Formula; Space group; Case; Functional; Remark; Relative energy vs. the Pm ordering with 46% heteroatomic pairs [meV per atom]
Cd4S2TeSe; Pmm2; Pm order with 62% unlike pairs; DFT (r2SCAN); -; 4.943
In8P3As5; Pm; Pm order with 50% unlike pairs; DFT-LDA; doubtful: it includes the strain energy of another functional's geometry; -1.543